DFT results

amorphous HfSiO4, reaction Hf-O + H2O → Hf-OH + H-O of one molecule with one Hf-O bond, at one 2.24 Å bond picked as typical, with the attacked Hf bonded to 6 O, and the leaving O to 1 Si and 2 Hf at angles of 104° and 127° to the bond, before the molecule comes by r²SCAN+rVV10 (remark: a learned potential made the glass) => Bader charge on Hf at the site of attack 2.66 e, QTAIM charge of the leaving O atom -1.51 e
Hf2Si2O5N2 glass, reaction Hf-N + H2O → Hf-OH + H-N of one molecule with one Hf-N bond, at one 2.12 Å bond picked as typical, with the attacked Hf bonded to 3 O and 2 N, and the leaving N to 1 Si and 2 Hf at angles of 99° and 135° to the bond, at the transition state by r²SCAN+rVV10 (remark: a learned potential made the glass; the attacked bond doesn't fully break) => Bader charge on Hf at the site of attack 2.58 e, QTAIM charge of the leaving N atom -1.91 e, Bader charge on the O atom of the molecule -1.32 e, partial charge (Bader) on the transferred H 0.56 e